Compound, Space group, Method, Result
Lu₂CoRhO₆, P2₁/c, r2SCAN+U, volumetric mass density 9.61 g/cm3; decomposition energy (negative if stable) 30 meV/atom
Mn₄InAl₃, P4/mmm, r2SCAN, max. atomic moment 3.47 Bohr magnetons; magnetization 0.00 T; magnitude of the spin polarisation P at the Fermi energy 0.0 %; energetic preference for ferromagnetism over the lowest-lying alternative ordering -81 meV per magnetic atom